Simulation summary

| Formula | System | Functional | Remark | Core-level O 1s binding energy (from the vacuum level of the adsorbate-free surface, calibrated to one measured line) [eV] | Core-level O 1s binding-energy shift (relative to the substrate's own line) [eV] | Initial-state part of the O 1s shift (relative to the substrate's own line) [eV] | Final-state (screening) part of the O 1s shift (relative to the substrate's own line) [eV] |
|---|---|---|---|---|---|---|---|
| α-cristobalite SiO₂(101) with 4.9 Q³ silanols/nm² | surface O atom (bonded to Si, and to Si of the adsorbate; 0.1 Å above the adsorbate-free surface's top heavy atom) beside the adsorbed product of the step O-H* + Si2H6 → O-SiH3* + SiH4, θ = 0.61 nm⁻² | r2SCAN ΔSCF on r2SCAN+rVV10 geometries | its lab check passed, but had no case like this; the product may have lower forms | 537.97 | 0.00 | -0.15 | 0.15 |